First-principles data

| formula | system | theory | remark | result |
|---|---|---|---|---|
| a-In2O3 | O atom (bonded to 4 In; 3.05 Å from the defect) at interstitial H (charge -1; as H on metal; nearest metals In at 1.9 Å, In at 2.0 Å, In at 2.9 Å, In at 3.1 Å and In at 3.1 Å) | r2SCAN | such values missed their lab check; a learned potential made the glass; usually not the lowest form at this charge | ¹⁷O QCC (C_Q) 2.53 MHz; ηQ 0.43 |
| a-InGaZnO4 | O atom (bonded to 3 In; 3.08 Å from the defect) at an O vacancy (charge 0; the missing O was bonded to 3 In and 1 Zn; nearest metals In at 1.3 Å, In at 2.1 Å, Zn at 2.2 Å, In at 2.9 Å and Ga at 3.0 Å) | r2SCAN | such values missed their lab check; a learned potential made the glass | ¹⁷O QCC (C_Q) 4.68 MHz; ηQ 0.16 |
| amorphous 1:1:2 indium-gallium-zinc oxide | O atom (bonded to 1 In and 2 Ga at 1.81 to 2.38 Å), quenched sample no. 2, free of defects | LAK on r²SCAN geometries | such values missed their lab check; a learned potential made the glass | ¹⁷O QCC (C_Q) 4.30 MHz |
| amorphous In-Ga mixed oxide with a molar In-to-Ga ratio of 1:1 | O atom (bonded to 1 In and 3 Ga; 2.91 Å from the defect) at interstitial H (charge -1; as a hydroxyl; nearest metals Ga at 2.6 Å, In at 2.6 Å, In at 2.6 Å, In at 2.7 Å and In at 3.2 Å) | r2SCAN | such values missed their lab check; a learned potential made the glass; it may ionize in a larger cell; metals trap two of the electrons, and in HSE06 such forms are almost never as stable as charge +1 | ¹⁷O QCC (C_Q) 2.65 MHz; ηQ 0.81 |
| amorphous In-Ga-Zn oxide (In:Ga:Zn = 2:1:2) | O atom (bonded to 1 In and 3 Ga; 2.80 Å from the defect) at an O vacancy holding one H (charge -1; as H on metal; the missing O was bonded to 1 In, 1 Ga and 1 Zn; nearest metals Ga at 1.9 Å, Zn at 1.9 Å, In at 2.2 Å, In at 3.5 Å and Ga at 3.5 Å) | LAK on r²SCAN geometries | such values missed their lab check; a learned potential made the glass; it may ionize in a larger cell; metals trap two of the electrons, and in HSE06 such forms are almost never as stable as charge +1 | ¹⁷O QCC (C_Q) 1.69 MHz |
| amorphous In-Ga-Zn oxide (In:Ga:Zn = 3:1:1) | O atom (bonded to 1 In, 1 Ga and 1 Zn at 1.86 to 2.14 Å), defect-free, quenched sample 1 | HSE06 on r²SCAN geometries | such values missed their lab check; a learned potential made the glass | ¹⁷O QCC (C_Q) 3.39 MHz |
| amorphous 2:3:1 indium-gallium-zinc oxide | O atom (bonded to 1 In and 2 Ga at 1.85 to 2.09 Å), quenched sample no. 2, free of defects | HSE06 on r²SCAN geometries | such values missed their lab check; a learned potential made the glass | ¹⁷O QCC (C_Q) 5.24 MHz |
| amorphous 2:1:3 indium-gallium-zinc oxide | O atom (bonded to 2 In and 2 Zn at 1.88 to 2.39 Å), quenched sample no. 1, free of defects | HSE06 on r²SCAN geometries | such values missed their lab check; a learned potential made the glass | ¹⁷O QCC (C_Q) 3.51 MHz |